## C$_{32}$H$_{22}$As$_2$N$_4$O$_2$ in P$\bar{1}$, triclinic
r2SCAN+rVV10 shifted to the HSE06 gap results
real part of the refractive index at 589 nm with the electric field 36° off the a axis: 1.71
principal refractive index at 589 nm (4° from b): 1.92
589 nm refractive index for polarization 31° off the c-axis: 2.08

## C6H15NO2 in P-1
r2SCAN+rVV10 shifted to the HSE06 gap results
589 nm refractive index for polarization 36° off the c-axis: 1.50
principal refractive index at 589 nm (55° from b): 1.54
real part of the refractive index at 589 nm with the electric field 28° off the a axis: 1.58

## PdPt$_{14}$As in Amm2, orthorhombic
r2SCAN results
minimum Pt–As interatomic distance: 2.57 Å
Pt–Pt nearest-neighbor distance: 2.68 Å
minimum Pd–As interatomic distance: 2.73 Å

## Zr$_2$NiRuBi$_2$ in I$\bar{4}$2d, tetragonal
HSE06 results
theoretical lowest direct bandgap: 0.98 eV
theoretical E$_g$ (with SOC): 0.66 eV
theoretical smallest direct gap including spin–orbit coupling (SOC): 0.94 eV

## Li$_3$GaSiO$_5$ in Pna2$_1$, orthorhombic
r2SCAN results
n(O 2p) per atom summed over filled states: 5.2
occupied O 2p band centre relative to the VBM: -2.13 eV

## Al$_2$MoO$_4$(SeO$_3$)$_2$ in Pnma, orthorhombic
r2SCAN shifted to the HSE06 gap results
direct absorption edge (α = 1 μm⁻¹): 5.02 eV
theoretical energy difference ΔE (absorption onset minus band gap): 0.03 eV
direct absorption edge (α = 10 μm⁻¹): 5.40 eV
direct-transition absorption coefficient α(589 nm): 0.00 per μm
ideal solar cell efficiency η (thickness L = 0.5 μm, direct absorption): 0.0 %

## K2MgHgF6 in Fm-3m
HSE06 results
theoretical lowest direct bandgap: 5.15 eV
theoretical E$_g$ (with SOC): 5.03 eV
theoretical smallest direct gap including spin–orbit coupling (SOC): 5.03 eV

## ScCoSb in F$\bar{4}$3m, cubic
r2SCAN results
stiffness coefficient c$_{11}$: 182 GPa
stiffness coefficient c$_{12}$: 49.8 GPa
stiffness coefficient c$_{44}$: 57.9 GPa